Within r2SCAN+rVV10 shifted to the HSE06 gap, Bi₂O₂BrCl (P4mm, No. 99) is found to have a photon energy at which the direct absorption coefficient reaches 1 μm⁻¹ of 4.07 eV, a calculated excess of the optical onset over the energy gap of 0.79 eV, a photon energy at which the direct absorption coefficient reaches 10 μm⁻¹ of 4.50 eV, an absorption coefficient at 589 nm from direct transitions of 0.00 per μm and an ideal solar cell efficiency for a 0.5 μm thick absorber with direct absorption only of 0.0 %.
WCdLiF₈ (I4̄, No. 82) was studied in r2SCAN+U shifted to the HSE06 gap, where its photon energy at which the direct absorption coefficient reaches 1 μm⁻¹ equals 4.85 eV, its calculated excess of the optical onset over the energy gap equals 1.65 eV, its photon energy at which the direct absorption coefficient reaches 10 μm⁻¹ equals 6.69 eV, its absorption coefficient at 589 nm from direct transitions equals 0.00 per μm and its ideal solar cell efficiency for a 0.5 μm thick absorber with direct absorption only equals 0.2 %.
Within r2SCAN shifted to the HSE06 gap, Zr₂ON₂ (P1, No. 1) is found to have a photon energy at which the direct absorption coefficient reaches 1 μm⁻¹ of 3.30 eV, a calculated excess of the optical onset over the energy gap of 0.51 eV, a photon energy at which the direct absorption coefficient reaches 10 μm⁻¹ of 3.94 eV, an absorption coefficient at 589 nm from direct transitions of 0.00 per μm and an ideal solar cell efficiency for a 0.5 μm thick absorber with direct absorption only of 2.4 %.
Within r2SCAN shifted to the HSE06 gap, NaLu(SeO4)2 (C2/m) is found to have a photon energy at which the direct absorption coefficient reaches 1 μm⁻¹ of 6.20 eV, a calculated excess of the optical onset over the energy gap of 0.53 eV, a photon energy at which the direct absorption coefficient reaches 10 μm⁻¹ of 6.75 eV, an absorption coefficient at 589 nm from direct transitions of 0.00 per μm and an ideal solar cell efficiency for a 0.5 μm thick absorber with direct absorption only of 0.0 %.
Within r2SCAN+rVV10 shifted to the HSE06 gap, Li2TlAsBr6 (R-3) is found to have a photon energy at which the direct absorption coefficient reaches 1 μm⁻¹ of 3.09 eV, a calculated excess of the optical onset over the energy gap of 0.13 eV, a photon energy at which the direct absorption coefficient reaches 10 μm⁻¹ of 3.41 eV, an absorption coefficient at 589 nm from direct transitions of 0.00 per μm and an ideal solar cell efficiency for a 0.5 μm thick absorber with direct absorption only of 3.3 %.
Within r2SCAN+rVV10 shifted to the HSE06 gap, C₉H₉BrO (P2₁/c, No. 14) is found to have a photon energy at which the direct absorption coefficient reaches 1 μm⁻¹ of 5.00 eV, a calculated excess of the optical onset over the energy gap of 0.02 eV, a photon energy at which the direct absorption coefficient reaches 10 μm⁻¹ of 5.09 eV, an absorption coefficient at 589 nm from direct transitions of 0.00 per μm and an ideal solar cell efficiency for a 0.5 μm thick absorber with direct absorption only of 0.0 %.
TaYGd₂O₇ (Cmcm, No. 63) was studied in r2SCAN shifted to the HSE06 gap, where its photon energy at which the direct absorption coefficient reaches 1 μm⁻¹ equals 5.39 eV, its calculated excess of the optical onset over the energy gap equals 0.34 eV, its photon energy at which the direct absorption coefficient reaches 10 μm⁻¹ equals 5.90 eV, its absorption coefficient at 589 nm from direct transitions equals 0.00 per μm and its ideal solar cell efficiency for a 0.5 μm thick absorber with direct absorption only equals 0.0 %.
NaGeSbO₅ (Pna2₁, No. 33) was studied in r2SCAN shifted to the HSE06 gap, where its photon energy at which the direct absorption coefficient reaches 1 μm⁻¹ equals 4.96 eV, its calculated excess of the optical onset over the energy gap equals 0.51 eV, its photon energy at which the direct absorption coefficient reaches 10 μm⁻¹ equals 5.63 eV, its absorption coefficient at 589 nm from direct transitions equals 0.00 per μm and its ideal solar cell efficiency for a 0.5 μm thick absorber with direct absorption only equals 0.0 %.
SnTmRbI₆ (P312, No. 149) was studied in r2SCAN+rVV10 shifted to the HSE06 gap (remark: 4f levels left out), where its photon energy at which the direct absorption coefficient reaches 1 μm⁻¹ equals 3.58 eV, its calculated excess of the optical onset over the energy gap equals 0.00 eV, its photon energy at which the direct absorption coefficient reaches 10 μm⁻¹ equals 3.65 eV, its absorption coefficient at 589 nm from direct transitions equals 0.00 per μm and its ideal solar cell efficiency for a 0.5 μm thick absorber with direct absorption only equals 1.0 %.
Within r2SCAN shifted to the HSE06 gap, HgFr₂F₄ (I4/mmm, No. 139) is found to have a photon energy at which the direct absorption coefficient reaches 1 μm⁻¹ of 5.12 eV, a calculated excess of the optical onset over the energy gap of 1.43 eV, a photon energy at which the direct absorption coefficient reaches 10 μm⁻¹ of 5.33 eV, an absorption coefficient at 589 nm from direct transitions of 0.00 per μm and an ideal solar cell efficiency for a 0.5 μm thick absorber with direct absorption only of 0.0 %.
Within r2SCAN+rVV10 shifted to the HSE06 gap, SrBaRb₂Br₆ (P2₁/c, No. 14) is found to have a photon energy at which the direct absorption coefficient reaches 1 μm⁻¹ of 5.84 eV, a calculated excess of the optical onset over the energy gap of 0.07 eV, a photon energy at which the direct absorption coefficient reaches 10 μm⁻¹ of 6.57 eV, an absorption coefficient at 589 nm from direct transitions of 0.00 per μm and an ideal solar cell efficiency for a 0.5 μm thick absorber with direct absorption only of 0.0 %.
Pb(HF2)2 (Fddd) was studied in r2SCAN shifted to the HSE06 gap, where its photon energy at which the direct absorption coefficient reaches 1 μm⁻¹ equals 6.87 eV, its calculated excess of the optical onset over the energy gap equals 0.17 eV, its photon energy at which the direct absorption coefficient reaches 10 μm⁻¹ equals 7.05 eV, its absorption coefficient at 589 nm from direct transitions equals 0.00 per μm and its ideal solar cell efficiency for a 0.5 μm thick absorber with direct absorption only equals 0.0 %.